First-principles data

Compound, Space group, Case, Method, Drop in ledge energy per repeat length on geometry optimization [meV], "Broken-bond count per step-edge repeat length (terrace contribution subtracted, neighbour cut-off 2.98 Å)", Repeat distance along the step [angstrom], Step height [angstrom]
NiAl, "Pm-3m, no. 221", "[1-10]-oriented step edge on the (110) face, (4 4 -1) vicinal, 11.4 Å terraces, step height 1 layer, no reconstruction, 2nd-lowest-energy edge termination (PBEsol, midpoint μ), min. CN = 7 at Ni, Al deficit 0.5 atoms/period vs bulk + terraces", DFT-PBEsol, 240, 4, 4.05, 2.02